First-principles data

| compound | symmetry | system | method | remark | result |
|---|---|---|---|---|---|
| the gas-phase ion-pair formation e⁻ + MoF2Cl3 → MoF2Cl2⁺ + Cl⁻ + e⁻ | - | - | PBE0-D3(BJ)//ωB97X-D3(BJ) | not checked against measurements | thermochemical threshold energy at 0 K 7.83 eV |
| slab model of the antipolar orthorhombic Pbca ZrO2 (100) surface (free-standing, 6 cation layers) | - | indexed on a 10.1 × 5.3 × 5.1 Å cell, with 1 HCl taken up on each face per 27 Å² cell | one-shot HSE06 on r2SCAN+rVV10 orbitals and geometries | not checked against measurements; sensitive to the arrangement of H | change in ionisation energy from the bare film (from the bulk band edge, mean of both faces) 0.63 eV |
| [Cu(CO3)(H2O)]- (solvent: water) | - | linear, singlet, ligand bound by 1 O; ligand, in any protonation state: carbonate | B3LYP-D4/C-PCM with 12 explicit outer waters | - | mean bond length from Cu to the ligand's O 1.868 Å; mean bond length from Cu to water 1.900 Å; number of hydrogen bonds donated to the outer waters 2; number of hydrogen bonds accepted from the outer waters 6 |
| clean Mo(110) surface | - | reaction [C4H9S]* + GaCl3 → Cl* + [C4H9S]GaCl2* at a full inhibitor layer of butanethiol (bound by BuSH → C4H9S* + ½ H2; 5.9 per nm²), 1.54 nm² cell, gas at 10 Pa | transition-state theory on rev-vdW-DF2//r2SCAN+rVV10 | not checked against measurements; from a constrained structure, not a true saddle; the top may be a constrained point on the way into the layer; with estimated vibrations | Arrhenius activation energy of the reaction from the adsorbed state (250 °C) 1.79 eV; log10 of the rate constant of the reaction from the adsorbed state in s⁻¹ (250 °C) -5.2; log10 of the reverse rate constant in s⁻¹ (250 °C) -9.0; log10 of the reaction probability per collision (250 °C) -19.2 |
| germanium | - | substitutional selenium, charge +1, 1 unpaired electron | DFT-r2SCAN | sensitive to a small gap between the defect's levels | stretching force constant between Se and Ge (the nearest Ge) 2.6 eV/Å²; stretching force constant between Se and Ge (the 2nd to 4th nearest Ge) 1.7 eV/Å² |
| aqueous Y(OH)2(H2O)-OY(OH)2(H2O) + HF + H3O⁺ reaction (Y–O cleavage, Y2O3 cluster model) | - | 3 further explicit waters, etchant at 1 mol/L, its parts already together, a path on which the metal first binds the new group | ωB97M-V/SMD//B3LYP-D4 | this method missed its lab check; in ωB97M-V/SMD it lies below a neighboring minimum, so is no barrier from that side; includes the metal's uptake of water; the metal may hold too few waters; forms with a further bridge, which can be much lower, were left out | Gibbs energy of the third transition state relative to the separated reactants (Y-O breaks, 25 °C) -156.3 kJ/mol |
| gas-phase reaction GeCl3I → GeCl2I + Cl | - | - | a collision-limit estimate on PBE0-D3(BJ) | not checked against measurements | log10 of an upper bound on the high-pressure rate constant in s⁻¹ (200 °C) -21.0; log10 of an upper bound on the high-pressure rate constant in s⁻¹ (300 °C) -14.2; log10 of an upper bound on the high-pressure rate constant in s⁻¹ (400 °C) -9.5 |
| HfZrO4 | Pc | interstitial N, polar orthorhombic phase, Hf and Zr in alternate (001) planes, charge 0, spin 1/2, about C1 symmetry, nucleus: Zr with 7 O at 2.03 to 2.27 Å, 4.58 Å from the atom with the most spin | DFT-HSE06 | the isotropic part is numerically unsure by about 3 MHz; the isotropic part lacks core polarization | isotropic ⁹¹Zr hyperfine coupling a -5.43 MHz |